Computed values

PBEsol on HSE06 geometries predicts that Si at the Zr position neighboring Cl at the O position in baddeleyite (zirconium(IV) oxide) (charge 0, spin 1/2, on the O site with 3 Zr at a mean 2.09 Å, about C1 symmetry, nucleus: Zr with 7 O at 2.05 to 2.32 Å, 5.65 Å from the atom with the most spin) (remark: hardly checked against measurements for such a metal; this charge is never the stable one; much of the isotropic part may be the PAW potential's error; the isotropic part is numerically unsure by about 3 MHz; the orbital term is left out, and may be large; the isotropic part lacks core polarization) has an isotropic ⁹¹Zr hyperfine coupling a of -6.76 MHz. r2SCAN on HSE06 geometries gives W at the Hf position neighboring Si at the Hf position in ordered Hf0.5Zr0.5O2 (Pc, #7) (polar orthorhombic phase, Hf and Zr in alternate (001) planes, charge -1, spin 3/2, about C1 symmetry, nucleus: Zr with 7 O at 2.06 to 2.30 Å, 3.34 Å from the atom with the most spin) (remark: hardly checked against measurements for such a metal; the isotropic part is numerically unsure by about 3 MHz; the isotropic part lacks core polarization; in a test radical the isotropic part was over 25% off the all-electron value) an isotropic ⁹¹Zr hyperfine coupling a of -5.18 MHz. DD-PBE0 on HSE06 geometries gives N at the O position neighboring Al at the Si position in zircon-type ZrSiO4 (charge +3, spin 1/2, about C1 symmetry, nucleus: Zr with 8 O at 2.08 to 2.65 Å, 3.44 Å from the atom with the most spin) (remark: the isotropic part is numerically unsure by about 3 MHz; the isotropic part lacks core polarization) an isotropic ⁹¹Zr hyperfine coupling a of -3.79 MHz.